| Compound | Space group | Case | Method | Magnetization M [μB/atom] |
|---|---|---|---|---|
| GdNbO₄ (gadolinium niobate) | C2/c, monoclinic | +1% isotropic strain within the (001) plane | PBEsol+U+SOC | 1.16 |
| Cu2CoSnS4 | Fmm2 | -3% uniaxial strain along [010] | MS2 | 0.00 |
| Al₆PdCo₅ | Cmmm, orthorhombic | +1.5% strain along [010], no Poisson relaxation | r2SCAN meta-GGA | 0.21 |
| Al₄Pd₂Mn | R3̄m, rhombohedral | magnetic ordering: ferromagnetic | DFT-LDA | 0.25 |